Simulation summary

Compound  Symmetry  System  Functional  Remark  Result
HfMn₂Zn₃  P4/mmm, No. 123  -  PET-OMat-S (machine-learned potential)  not the ground state  VRH shear modulus G 28.23 GPa; modulus of elasticity (Hill average) 77.10 GPa; elastic stiffness c11 99.12 GPa; elastic stiffness c12 97.94 GPa; elastic stiffness c13 87.79 GPa; elastic stiffness c33 114.7 GPa
Sr₂GeO₄  Fddd, No. 70  +1.6% uniaxial strain along [100], other dimensions held  PBEsol  -  theoretical minimum vertical band gap 3.519 eV